{"compound": "amorphous In-Ga oxide (In:Ga = 3:1)", "system": "In atom (bonded to 5 O; 3.56 Å from the defect) at interstitial H (charge +1; as a hydroxyl; nearest metals In at 2.4 Å, In at 2.6 Å, In at 2.6 Å, In at 2.8 Å and In at 2.9 Å)", "method": "LAK on r²SCAN geometries", "remark": "such values missed their lab check, which had only other elements; a learned potential made the glass", "quadrupole coupling C_Q of ¹¹⁵In [MHz]": -254}
{"compound": "indium phosphide", "system": "Be_In–P_In center, charge -1, Cs symmetry, local vibrational mode: the highest of 13 found about its light atoms", "method": "HSE06 at r²SCAN's lattice", "remark": "further local modes may be missing; the cell may be too small", "harmonic wavenumber (64-site cell, one k-point) [cm-1]": 484}
{"compound": "non-crystalline In–Ga–Zn oxide with [In]:[Ga]:[Zn] = 10:1:1", "system": "In atom (bonded to 5 O at 2.05 to 2.24 Å), defect-free, quenched sample 7", "method": "r²SCAN", "remark": "such values missed their lab check, which had only other elements; a learned potential made the glass", "quadrupole coupling C_Q of ¹¹⁵In [MHz]": -141, "field-gradient asymmetry η": 0.77}
{"compound": "N on an O site at the (100) twin boundary of monoclinic HfO2", "system": "substituting for O 2.2 Å from the boundary plane, charge -1, one solute atom per 1.10 nm²", "method": "r²SCAN", "remark": "not checked against measurements; no finite-size charge correction", "segregation energy from a substitutional site in bulk HfO2 (negative if bound) [eV]": 0.51}
{"compound": "gas-phase formation of Hf(OH)2I2 and HI from Hf(OH)I3 and H2O by protonolysis", "method": "ωB97X-D3(BJ)", "activation entropy at 298 K and 1 bar (from separated reactants, singlet path) [J/(mol K)]": -135.3, "zero-point contribution to the activation enthalpy (from separated reactants, singlet path) [kJ/mol]": -9.2}
{"compound": "the reaction SiH3Cl* → SiH3* + Cl* on Co/Si-terminated CoSi(100) precovered with 4.3 PF3 per nm²", "system": "1.17 nm² cell", "method": "rev-vdW-DF2", "Si-Cl distance in the transition state (breaking bond) [Å]": 2.88, "magnitude of the transition state's imaginary frequency (rigid slab) [cm-1]": 117, "net Bader charge on the adsorbate in the transition state [e]": -0.36, "zero-point correction to the forward barrier [eV]": -0.02}
{"compound": "non-crystalline In–Ga–Zn oxide with [In]:[Ga]:[Zn] = 2:1:2", "system": "In atom (bonded to 6 O; 3.24 Å from the defect) at interstitial H (charge -1; as H on metal; nearest metals Zn at 1.7 Å, Zn at 1.8 Å, In at 3.0 Å, Ga at 3.0 Å and In at 3.2 Å)", "method": "HSE06 on r²SCAN geometries", "remark": "such values missed their lab check, which had only other elements; a learned potential made the glass; usually not the lowest form at this charge", "quadrupole coupling C_Q of ¹¹⁵In [MHz]": -204}
{"compound": "the second transition state in the aqueous cleavage of the Si-N bond of Si(NHSiH3)(NH2)2-NHSiH3 (a cluster model of silicon nitride) by two HF", "system": "3 further explicit waters, etchant at 1 mol/L, its parts already together, associative path; at this point: 2 H transfers", "method": "B3LYP-D4/C-PCM", "Si-N distance (bond to the leaving group) [Å]": 1.730, "magnitude of the imaginary frequency [cm-1]": 919}
{"compound": "single Al adatom at an Ti-substituted A-type step of Al(111), with every second edge atom replaced by Ti", "method": "GGA-PBEsol", "remark": "the same calculation in r2SCAN+rVV10 missed its lab check on barriers; the added element's arrangement is assumed", "hopping barrier along the step's foot [eV]": 0.649, "Ehrlich-Schwoebel barrier by a hop (descent saddle less terrace saddle) [eV]": 0.174}
{"compound": "cubic boron arsenide", "space_group": "F-43m", "system": "Co_i center, charge +1, 2 unpaired electrons, no free-carrier scattering", "method": "HSE06 (partly with r²SCAN force constants) + T-matrix and Boltzmann transport", "remark": "the same calculation in r2SCAN missed its lab check on dopants that give free carriers; leaves out scattering by the defect's spin or reorientation; from a small supercell, whose images affect the defect strongly", "threshold defect concentration (lowering the lattice thermal conductivity at 300 K by 10%) [cm⁻³]": 3.6e+17, "threshold defect concentration (lowering the lattice thermal conductivity at 300 K by 50%) [cm⁻³]": 3.9e+18}
{"compound": "In2O3 in the amorphous phase", "system": "O atom (bonded to 4 In; 3.10 Å from the defect) at an O vacancy holding two H (charge +2; as one H on metal and a hydroxyl; the missing O was bonded to 4 In; nearest metals In at 2.1 Å, In at 2.1 Å, In at 2.4 Å, In at 2.6 Å and In at 3.5 Å)", "method": "r²SCAN", "remark": "such values missed their lab check; a learned potential made the glass; the sign means little, as η is near 1", "quadrupole coupling C_Q of ¹⁷O [MHz]": -1.20, "field-gradient asymmetry η": 0.95}
{"compound": "reactant complex of the gas-phase addition MoO2(acac)2 + CH3OH → MoO(CH3O)(acac)2(OH)", "system": "singlet; acac: acetylacetonate", "method": "r²SCAN-D4//ωB97X-D3(BJ)", "remark": "not checked against measurements", "enthalpy at 298 K relative to the separated reactants [kJ/mol]": -34.8}
{"compound": "H-passivated InN(0001)", "system": "reaction In(CH3)3(g) + H* → In(CH3)2* + CH4(g) (exchange with a surface group; the molecule's C atom bonds to the surface group's H atom, and the rest of the molecule stays on the surface) at a surface In atom, H on three top atoms in four, 1.30 nm² cell", "method": "r²SCAN+rVV10", "remark": "a carrier lies partly on the slab's underside; other bonds change too", "C-H distance at the transition state (a bond that the reaction forms) [Å]": 1.52, "In-C distance at the transition state (a bond that the reaction breaks) [Å]": 2.38, "In-H distance at the transition state (a bond that the reaction breaks) [Å]": 2.01, "lower bound on the transition state's imaginary frequency [cm-1]": 1135}
{"compound": "alpha-quartz SiO2", "space_group": "P3221", "system": "B on Si's site next to interstitial Li, charge +1, spin 1/2, about C1 symmetry, nucleus: Si with 4 O at 1.59 to 1.67 Å, 1.67 Å from the atom with the most spin", "method": "DD-PBE0 on HSE06 geometries", "remark": "the isotropic part lacks core polarization", "isotropic ²⁹Si hyperfine coupling a [MHz]": 35.7, "axial ²⁹Si hyperfine coupling b (A∥ = a + 2b) [MHz]": -0.78}
{"compound": "baddeleyite (zirconia)", "system": "Nb_Zr–Sc_Zr center, charge 0, atom: O with 1 Nb at 1.88 Å, 1 Sc at 2.17 Å and 1 Zr at 2.22 Å, 1.9 Å from the defect", "method": "r²SCAN ΔSCF", "remark": "such values missed their lab check", "core-level O 1s binding-energy shift (relative to the same site in the perfect crystal) [eV]": 0.39, "core-level O 1s binding-energy shift (relative to the mean over O's sites in the perfect crystal) [eV]": 0.16, "initial-state part of the O 1s shift (relative to the same site in the perfect crystal) [eV]": 0.60, "final-state (screening) part of the O 1s shift (relative to the same site in the perfect crystal) [eV]": -0.21}
{"compound": "tungsten at the coincidence interface joining Rh(111) to a graphene bilayer", "system": "most stable site, one solute atom per 0.81 nm², matched at 13:16 surface cells, rotated by 13.9°, graphene strained by -1.6% and -1.6%", "method": "r²SCAN+rVV10", "remark": "an idealized interface, with no sites tried inside the graphene", "shortest W-Rh distance from the solute [Å]": 2.59, "Bader charge of the W solute [e]": 1.25, "Hirshfeld magnetic moment of the W solute [μB]": 0.00, "Voronoi volume of the W solute [Å³]": 13.2}